DFT results

At the ωB97M-V//ωB97X-D3(BJ) level, gaseous SbCl2 (name: antimony dichloride) shows a Sb 5p AO contribution to the ionized MO (vertical ionization) of 78 %, a Cl 3p AO contribution to the ionized MO (vertical ionization) of 19 % and a root-mean-square (RMS) radius of the orbital from which the electron is removed in vertical ionization of 1.8 Å.

At the PBE0-D3(BJ)/SMD//B3LYP-D4 level, the oxidative reaction of CH3C(O)OOH with the Ge–Ge linkage of Ge(GeH$_{3}$)$_{2}$(OH)–GeH$_{3}$ (a molecular model of germanium) in aqueous medium (concerted oxidation with 3 additional explicit waters, etchant concentration 1 mol L⁻¹) (remark: this method missed its lab check; the change with temperature is unreliable; B3LYP-D4 and ωB97M-V disagree, so the saddle may be misplaced; ωB97M-V's barriers for Ge and SiGe are far above those from measured etch rates) shows a log10(k$_{Eyring}$/s⁻¹) per bond at 80 °C with 1 mol/L etchant of -5.5.

At the r2SCAN meta-GGA level, the O$_{i}$–P$_{Si}$ complex in 4H-SiC (4H structure, charge state -1, at the silicon site coordinated by 4 carbon atoms at 1.88 to 1.89 Å) (remark: such values missed their lab check) shows an initial-state shift in Si 2p core-electron binding energy (ΔCEBE) from its perfect-crystal value, for a single atom 3.9 Å from the defect center of -0.51 eV, an initial-state shift in C 1s core-electron binding energy (ΔCEBE) from its perfect-crystal value, for a single atom 4.1 Å from the defect center of -0.55 eV and a ΔE$_{B}$(Si 2p) relative to the perfect crystal (initial state, mean of 3 atoms 4.4 Å from the defect centre) of -0.53 eV.

According to r2SCAN on HSE06 geometries, a Tc atom occupying a Ga lattice site in ZnGaInO4 (space group P2/m, No. 10) (Ga and Zn ordered in rows, charge +3, spin 1/2, about Cs symmetry, nucleus: In with 6 O at 2.11 to 2.37 Å, 3.7 Å from the atom with the most spin, mean of 2 alike) has a Voronoi spin population of the atom of 0.001 electrons.

At the rev-vdW-DF2 level, an ordered monolayer of the carboxylic acid C11H5F17O2 (R-COOH → RCOO* + H*, R = 1H,1H,2H,2H-perfluorodecyl, H* on a surface anion) on bare (111)-oriented Cu$_{2}$O surface (remark: not checked against measurements; a non-stoichiometric surface may be more stable; a small difference, which magnifies errors; at one density or more, protons moved, so the layer isn't quite the equation's product; at one density or more, includes a rearrangement of the surface; at one density or more, the reference surface relaxed to a lower form) shows a ΔE per added molecule (1.61 → 2.15 molecules/nm², ΔE < 0 favorable) of -2.1 eV.

According to r2SCAN+rVV10, OH-terminated α-quartz SiO$_{2}$(0001) (9.7 geminal OH per nm²) after uptake of 2.8 HF per nm² (periodic surface cell, 1.44 nm² in area) has a mean net atomic charge (Bader) of added H with 1 O neighbours of 0.62 e and a r(H-O), average bond length for added H atoms bonded to 1 O of 0.973 Å.

According to transition-state theory on HSE06-D3(BJ)//r2SCAN+rVV10, the reaction [C5H7O2]* + WCl5 → Cl* + [C5H7O2]WCl4* at a full inhibitor layer of acetylacetone (enol) (bound by Hacac + OH* → C5H7O2* + H2O; 3.6 per nm²), less one molecule per cell, on a-Al$_{2}$O$_{3}$ with an OH site density of 7.2 sites/nm² (lateral cell area 1.11 nm², under 10 Pa of gas) (remark: not checked against measurements; a surface atom is drawn up, over an unknown barrier; from a constrained structure, not a true saddle; one patch of a glass that a learned potential made; the slab has a lower form; with estimated vibrations) has a log10 k$_{fwd}$ (k$_{fwd}$ in s⁻¹, adsorbed reactant) at 400 °C of 10.4.

According to transition-state theory on r2SCAN+rVV10, the reaction HfCl4 → HfCl3* + Cl* on bare a-HfO$_{2}$ (lateral cell area 1.19 nm², under 10 Pa of gas) (remark: this method missed its lab check on sticking probabilities; an unconfirmed saddle; one patch of a glass that a learned potential made; other bonds change too; the adsorbed molecule has a nearly broken bond; with estimated vibrations) has an Arrhenius activation energy referenced to the adsorbed state at 250 °C of 0.08 eV, a log10 of the pre-exponential factor for the reaction from the adsorbed state in s⁻¹ at 250 °C of 13.2, a log10 k$_{fwd}$ (k$_{fwd}$ in s⁻¹, adsorbed reactant) at 250 °C of 12.5 and a log10 of the forward rate per site in s⁻¹ at 250 °C, ignoring the reverse reaction of 4.1.